orthorhombic Li₄C₂PN₃ (110) (Amm2, no. 38), film thickness 8.0 Å
functional: HSE06@PBE
E_vac − E_VBM: 5.48 eV

PbSnSeTe (R3m), (11-20) surface, 8.9 Å film
functional: MACE-MPA-0 (machine-learned potential)
surface energy: 0.18 J/m^2